Calculated properties

Compound, Symmetry, System, Functional, Remark, Result
intermetallic Pd2Al3, P-3m1, "D513 structure, in tension along [0001], other stresses relaxed", DFT (r2SCAN), -, strain perpendicular to both the pulling direction and [2-1-10] at 1% axial extension -0.2 %; strain perpendicular to both the pulling direction and [2-1-10] at 2.5% axial extension -0.6 %; strain perpendicular to both the pulling direction and [2-1-10] at 5% axial extension -1.3 %; strain perpendicular to both the pulling direction and [2-1-10] at 7.5% axial extension -1.9 %; strain perpendicular to both the pulling direction and [2-1-10] at 10% axial extension -2.6 %; strain perpendicular to both the pulling direction and [2-1-10] at 12.5% axial extension -3.3 %
a 2-atom Sn cluster on Ta(110), -, "lowest form found, unreacted with the surface", DFT-PBEsol, the same calculation in r2SCAN+rVV10 missed its lab check, energy gain per atom on clustering of isolated adatoms (positive if clustering is favourable) 0.19 eV; E_(N−1) + E1 − EN (adsorbed clusters and isolated adatom) 0.38 eV
amorphous HfO2 surface with an OH density of 6.7 nm⁻², -, "reaction [C5H7O2]* + HfCp(NMe2)3 → NMe2* + [C5H7O2]Hf(C5H5)(NMe2)2* (HfCp(NMe2)3 = (cyclopentadienyl)tris(dimethylamido)hafnium) at a full inhibitor layer of acetylacetone (enol) (bound by Hacac + OH* → C5H7O2* + H2O; 3.3 per nm²), less one molecule per cell,, 1.19 nm² periodic slab model", HSE06-D3(BJ)//r²SCAN+rVV10, not checked against measurements; one patch of a glass that a learned potential made; other bonds change too, energy of the adsorbed products relative to the separated reactants -0.11 eV
dried amorphous SiO2 surface exposing strained Si sites (free OH density 1.4 nm⁻²), -, "Si3H8 adsorbed, 1.45 nm² periodic slab model", r²SCAN+rVV10, one patch of a glass that a learned potential made; the slab has a lower form, "μ_cell(after adsorption) − μ_cell(before adsorption), positive for the positive end outward -0.03 e Å; vibrational zero-point term in the adsorption energy 0.05 eV; harmonic adsorption entropy at 250 °C and 1 bar -171 J/(mol K)"
Ni2Al3, P-3m1, "randomly placed Al atoms on Ni sites, 3.0 per 100 lattice sites, or 8% of the Ni sites", DFT-PBEsol, -, N(EF) 0.25 states/(eV atom)
the reaction Ir(C2H5)(CO)3* → Ir(CO)3* + C2H5* on Al/Ir-terminated IrAl(110), -, -, optB88-vdW//rev-vdW-DF2, this method puts whole depositions too far uphill, "surface reaction energy ΔE, each adsorbate in its own cell -0.11 eV"
interstitial O at the asymmetric 52.2° grain boundary (3 -4 0)/(2 -11 10) (Σ75) in bcc Mo, -, "site ranked 135 of 142 from the most stable by a learned potential, 0.67 solute atoms per nm²", PBEsol + Landauer transport, the same calculation in r2SCAN missed its lab check on pure metals' clean boundaries, "solute-induced increase in specific grain boundary resistance 0.042 fΩ m²; area-normalized resistance 0.948 fΩ m²; electron reflection coefficient R (mean), (3 -4 0) side incidence 53.9 %; electron reflection coefficient R (mean), (2 -11 10) side incidence 53.2 %; area-normalized Landauer conductance 0.5649 ×10¹⁵ S/m²"
wet-chemical oxidation of the Si-H bond in a Si(SiH3)2F-H cluster representing silicon by aqueous HO2⁻, -, "1 M etchant, +3 explicit H2O, multi-step oxidation", PBE0-D3(BJ)/SMD//B3LYP-D4, this method missed its lab check; the change with temperature is unreliable, log10 of the pseudo-first-order Eyring rate constant per bond in s⁻¹ at 80 °C and 1 mol/L etchant 6.4
wurtzite ZnO with Na on 8.33% of the cation sites and Y on 8.33% of the cation sites, -, "stress-free, one quasi-random Zn40Na4Y4O48 cell", DFT (r2SCAN), not checked against measurements, cell parameter a 3.321 Å; unit-cell edge c 5.216 Å
CHCHCCHO(ads) → CHCHCCO(ads) + H(ads) on the Ir(111) surface, -, -, r²SCAN+rVV10//rev-vdW-DF2, the same calculation in rev-vdW-DF2 missed its lab check, energy barrier for the surface reaction from the adsorbed initial state 0.78 eV
"e + PtOBr → O + PtBr+ + 2e (dissociative ionization, gas phase)", -, -, ωB97M-V//ωB97X-D3(BJ), "not checked against measurements; unsure, as CCSD(T) disagrees; a ground state's spin is unsure; spin-contaminated", 0 K thermochemical limit for the reaction 12.86 eV
CN_ad → Cad + N_ad on Ni/Si-terminated NiSi(111), -, -, rev-vdW-DF2, -, "r(C···N) of the scissile bond in the transition structure 2.06 Å; ν‡ (magnitude of the imaginary frequency, fixed slab) 325 cm^-1; Q_ads^TS (Bader, net) -3.24 e; ZPE correction to the forward barrier -0.04 eV"
amorphous In-Ga-Zn oxide (In:Ga:Zn = 2:1:1), -, "In atom (neighbours O at 2.13, 2.13, 2.17, 2.17 and 2.21 Å; nearest metal Ga at 3.00 Å; 2.38 Å from the defect) at an O vacancy (charge +1; the missing O was bonded to 2 In and 2 Zn; nearest metals Zn at 1.9 Å, Zn at 2.0 Å, In at 2.4 Å, In at 2.5 Å and Ga at 3.3 Å)", LAK on r²SCAN geometries, a learned potential made the glass; it may ionize in a larger cell; this form is never the stable one in HSE06, s-projected atomic spin population (PAW sphere) 0.014 electrons; np↑ − np↓ within the atomic PAW sphere 0.010 electrons; d-orbital spin population in the atom's PAW sphere 0.005 electrons
"GaN:As (wurtzite, 2.08% of anion sites substituted)", -, "Ga48N47As supercell, zero stress, monodomain", r²SCAN+rVV10, not checked against measurements, "piezoelectric constant e33 0.75 C/m2; piezoelectric constant e31 -0.41 C/m2; piezoelectric constant e15 -0.29 C/m2; e31,f piezoelectric coefficient of a substrate-clamped film -0.60 C/m2"
"fluorinated α-Al2O3(0001), with 5.1 terminal F and 5.1 bridging F per nm²", -, surface F atom (bonded to Al; level with the surface's top heavy atom; one of 7 alike), r²SCAN on r²SCAN+rVV10 geometries, -, "ground-state partial charge on F from Bader analysis -0.83 e; net Bader charge of the core-ionized fluorine atom, core-hole charge included 0.04 e"
substitutional C on the O site in a W(110)/monoclinic HfO2(010)/W(110) stack with 5.6 excess O atoms per nm², -, "site coordinated to 2 Hf and 2 W, 1.5 Å from the electrode's surface plane at interface 1, 9.4×10¹³ cm⁻²", LAK, one site in one model, "Bader charge transfer from defect to electrode, in electrons gained by the electrode -0.50; net Bader charge of the C atom -1.75 e"
non-crystalline In–Ga–Zn oxide with [In]:[Ga]:[Zn] = 1:1:4, -, "Ga atom (bonded to 4 O at 1.82 to 1.90 Å), quenched, defect-free, sample ID 4", DFT (r2SCAN), such values missed their lab check; a learned potential made the glass, gallium-71 quadrupolar coupling C_Q -18.7 MHz; quadrupolar asymmetry parameter ηQ 0.30
"bare Ru(0001) versus methylated amorphous SiO2 (a model of SiOCH), with 2.8 Si-CH3 and 1.4 OH per nm²", -, "initial uptake of (2,4-dimethylpentadienyl)(ethylcyclopentadienyl)ruthenium after the inhibitor acetic acid (100 Pa; a full layer wherever it stays), partial pressure of the precursor: 10 Pa", transition-state theory on optB88-vdW//r²SCAN+rVV10 (no better than guessing on published processes), "r2SCAN+rVV10 missed its lab check on sticking probabilities; first steps on ideal surfaces, not a film's selectivity; one patch of a glass that a learned potential made; the slab may have a lower form; this approach missed its lab check on selectivity; uptake on Ru(0001) is rough; uptake on SiOCH may be too low", log10 of the uptake selectivity for Ru(0001) over SiOCH (ratio of rates) at 150 °C -27.1; log10 of the uptake selectivity for Ru(0001) over SiOCH (ratio of rates) at 250 °C -23.0; log10 of the uptake selectivity for Ru(0001) over SiOCH (ratio of rates) at 350 °C -20.0
two-atom system of uncharged Ag and Ta in free space, -, lowest of the calculated electronic states, scalar-relativistic r²SCAN, -, energy of the second-lowest electron configuration found relative to the lowest at r = 1.6 Å 0.53 eV; energy of the second-lowest electron configuration found relative to the lowest at r = 1.8 Å 0.18 eV; energy of the second-lowest electron configuration found relative to the lowest at r = 2.2 Å 0.07 eV; energy of the second-lowest electron configuration found relative to the lowest at r = 2.4 Å 0.08 eV
Ge(100)-(2×1) surface with one OH and one H per dimer (all OH on the same side of the dimer row), -, "etch step (*Ge)2(*GeH)Ge(OH) + HCl(g) → (*Ge)2(*GeH)GeCl + H2O(g) (HCl replacing OH), at the Ge that starts bonded to O at 1.80, Ge at 2.44, Ge at 2.45 and Ge at 2.52 Å, whose 1.80 Å bond breaks, 1.28 nm² cell", HSE06-D3(BJ)//r²SCAN+rVV10 with a CCSD(T) cluster correction, r2SCAN+rVV10 missed its lab check on barriers; a higher saddle may lie on the way; the saddle covers only a later part of the step; the saddle covers only part of the step, reverse activation energy relative to the adsorbed products 0.79 eV
the reactant complex of the gas-phase abstraction MoH2Cp2 + Cl → MoHCp2 + HCl, -, doublet, ωB97M-V//ωB97X-D3(BJ), not checked against measurements, ΔH_298 with respect to the isolated reactants -152.6 kJ/mol
tantalum incorporated substitutionally at one site in the highest atomic plane of the stepped rhodium (211) surface, -, -, RPBE on rescaled rev-vdW-DF2 geometries, the same calculation in rev-vdW-DF2 missed its lab check on pure metals, Ta_Rh defect formation energy with chemical potentials from solid Ta and solid Rh -1.24 eV; ΔE_seg (this site minus the equivalent site at 4.5 Å depth) 0.63 eV
gas-phase GaH2⁺ production via e⁻ + GaH2(OH) → GaH2⁺ + OH + 2e⁻, -, -, CCSD(T)//ωB97X-D3(BJ), not checked against measurements, 0 K thermochemical limit for the reaction 11.67 eV
process VO2Br(g) + e⁻ → VO2(g) + Br⁺(g) + 2e⁻, -, -, ωB97M-V//ωB97X-D3(BJ), "not checked against measurements; unsure, as CCSD(T) disagrees", 0 K thermochemical limit for the reaction 15.10 eV
gas-phase reaction MoO2Br2 + Si(OH)2(OSiH3)2 → MoO(OSi(OH)(OSiH3)2)(OH)Br2, -, second reactant: a molecular model of a geminal silanol; surface modeled: silica, transition-state theory with Eckart tunneling on r²SCAN-D4//ωB97X-D3(BJ), not checked against measurements, log10 of the high-pressure-limit rate constant (cm³ molecule⁻¹ s⁻¹) at 100 °C -23.7; log10 of the high-pressure-limit rate constant (cm³ molecule⁻¹ s⁻¹) at 200 °C -22.4; log10 of the high-pressure-limit rate constant (cm³ molecule⁻¹ s⁻¹) at 300 °C -21.6; log10 of the high-pressure-limit rate constant (cm³ molecule⁻¹ s⁻¹) at 400 °C -20.9
chlorine adatom on the clean ZrN (100) surface, -, coverage of 0.73 nm⁻², r²SCAN+rVV10, the program warned about an electronic state, "distortion energy of the surface on adsorption 0.33 eV; interaction term of the adsorption energy, with adsorbate and surface in their deformed geometries -5.24 eV; non-local dispersion part of the adsorption energy -0.09 eV; change in zero-point vibrational energy on adsorption 0.02 eV; harmonic wavenumber of the highest-frequency adsorbate mode 289 cm^-1"
clean silver (111) surface, -, "ordered monolayer of the thiol C12H10S (R-SH → RS* + ½ H2, R = biphenyl-4-yl), coverage 3.97 molecules nm⁻², 2 per surface cell", r²SCAN+rVV10 on rev-vdW-DF2 geometries, not checked against measurements; without the metal adatoms that real thiolates bind, "average reaction energy per adsorbate (uncoated surface and gas as reference, negative = favourable) -1.57 eV"
monoclinic ZrO2(-111) hydroxylated to 4.5 bridged OH groups/nm², -, "C atom (in C12H33HfN4; bonded to 3 H and N; one of 4 alike) of reacted Hf(NEtMe)4 (turned into C12H33HfN4 (with H from the slab, on O and Zr)), surface coverage 0.75 nm⁻²", PBEsol ΔSCF on r²SCAN+rVV10 geometries, not checked against measurements; other products may be lower, C 1s CLS (reference: C bound to 3 H and 1 N in gas-phase TEMAHf) -0.51 eV
TaCl3 on Al-terminated Al3Ta(110), -, -, RPBE//rev-vdW-DF2, "the same calculation in rev-vdW-DF2 missed its lab check; may be bound too weakly, as this method favours another spin", "surface binding energy of the adsorbate, Eb (negative if bound) -2.79 eV; E_f [reference phases: Ta(s), HCl(g), H2(g)] -2.98 eV"
gas-phase abstraction reaction of MoCl5 with CH3 to give MoCl4 and CH3Cl, -, -, transition-state theory with Eckart tunneling on CCSD(T)//ωB97X-D3(BJ), "not checked against measurements; overstated, as the saddle lies below the reactants; its basis overbinds saddles with such heavy atoms, so the barrier is probably too low", log10 of the high-pressure-limit rate constant (cm³ molecule⁻¹ s⁻¹) at 100 °C -15.3; log10 of the high-pressure-limit rate constant (cm³ molecule⁻¹ s⁻¹) at 200 °C -15.0; log10 of the high-pressure-limit rate constant (cm³ molecule⁻¹ s⁻¹) at 300 °C -14.8; log10 of the high-pressure-limit rate constant (cm³ molecule⁻¹ s⁻¹) at 400 °C -14.6
the reaction Al(CH2CHCH2)(CH3)* → Al(CH3)* + CH2CHCH2* on Al/Co-terminated CoAl(110), -, -, optB88-vdW//rev-vdW-DF2, this method puts whole depositions too far uphill, "surface reaction energy ΔE, each adsorbate in its own cell -0.24 eV"
clean NiAl(110), -, "O atom (bonded to C and Si, and to Al of the surface; O-C 1.44 Å, O-Si 1.95 Å, O-surface Al 1.85 Å; one of 2 alike) of intact adsorbed Si(OEt)4, surface coverage 1.08 nm⁻²", r²SCAN on r²SCAN+rVV10 geometries, "partly dissociated, with a bond stretched by over 18%", "ground-state partial charge on O from Bader analysis -1.43 e; net Bader charge of the core-ionized oxygen atom, core-hole charge included -0.86 e; gain in QTAIM electron population of the adsorbate due to the core hole (exaggerates the charge transfer) 0.52; range (max − min) of O 1s shifts over like atoms in the initial-state approximation 0.20 eV"